crystal	system	method	remark	Mg–O distance for the scissile bond (attacked to departing atom) [Å]	Mg···H separation of the attacked centre and the guest molecule's attacking atom [Å]	attacking hydrogen–transferred hydrogen separation [Å]	d(O_leaving–H_transferred) [Å]
amorphous MgSiO$_3$ network	reaction Mg-O + H2 → Mg-H + H-O of one molecule with one Mg-O bond, initial state, molecule next to a typical 1.99 Å bond, attacked Mg [5 O], leaving O [1 Si, 2 Mg, 121° and 145° to the bond]	r²SCAN+rVV10	a learned potential made the glass	2.00	3.32	0.75	2.31